Calculated properties

TiRuSi (I4mm, no. 107); GGA-PBEsol; DOS within ~0.2 eV of E$_{F}$ 0.725 states/eV per atom; mean magnitude of the group velocity on the Fermi surface 2.461 10⁵ m/s; unscreened plasma energy averaged over polarisation directions 3.172 eV; in-plane Drude plasma frequency 3.002 eV; ħω_p,c 3.489 eV; directionally averaged resistivity–mean free path product 16.17 10⁻¹⁶ Ω m²
MgCuZnCdSe$_{4}$ (I$\bar{4}$, no. 82), at 6 GPa; r²SCAN; DOS within ~0.2 eV of E$_{F}$ 0.597 states/eV per atom
Ti$_{2}$ZnIn (P4/mmm, no. 123); HSEsol; DOS within ~0.2 eV of E$_{F}$ 0.638 states/eV per atom; mean magnitude of the group velocity on the Fermi surface 4.165 10⁵ m/s; shear modulus (VRH average) 62.65 GPa; Hill Young's modulus E$_{H}$ 160.0 GPa; c$_{11}$ 175.5 GPa; c$_{12}$ 80.19 GPa
Cr$_{2}$Rh (Fd$\bar{3}$m, no. 227); LDA; DOS within ~0.2 eV of E$_{F}$ 0.806 states/eV per atom